{"compound": "diamond cubic silicon", "space_group": "Fd-3m", "system": "S-Se pair (S_Si–Se_Si), net spin 1 μB at charge +1 and 0 μB at charge 0", "method": "HISS", "remark": "depends on the cell's size", "mass-weighted structural difference ΔQ = (Σ mi ΔR_i²)^½ between charge states +1 and 0 [amu^½ Å]": 0.42, "maximum atomic displacement between charge states +1 and 0 [Å]": 0.02}
{"compound": "wurtzite AlN", "space_group": "P63mc", "system": "B on Al's site next to a vacancy of N, net spin 1 μB at charge +2 and 0 μB at charge +1", "method": "r2SCAN meta-GGA", "mass-weighted structural difference ΔQ = (Σ mi ΔR_i²)^½ between charge states +2 and +1 [amu^½ Å]": 2.27, "maximum atomic displacement between charge states +2 and +1 [Å]": 0.32}
{"compound": "hexagonal gallium nitride", "system": "Al-vacancy pair (Al_Ga–V_N), net spin 0 μB at charge +3 and 1 μB at charge +2", "method": "r2SCAN meta-GGA", "remark": "one charge is never the lowest (negative U); the pair isn't bound at some charges", "mass-weighted structural difference ΔQ = (Σ mi ΔR_i²)^½ between charge states +3 and +2 [amu^½ Å]": 3.92, "maximum atomic displacement between charge states +3 and +2 [Å]": 0.33}
{"compound": "monoclinic gallium oxide", "system": "S-H pair (S_O–H_i), on the O site with 3 Ga neighbours at a mean 1.91 Å, net spin 0 μB at charge +3 and 1 μB at charge +2", "method": "DD-r2SCAN", "remark": "one charge is never the lowest (negative U); the pair isn't bound at some charges", "mass-weighted structural difference ΔQ = (Σ mi ΔR_i²)^½ between charge states +3 and +2 [amu^½ Å]": 6.04, "maximum atomic displacement between charge states +3 and +2 [Å]": 0.86}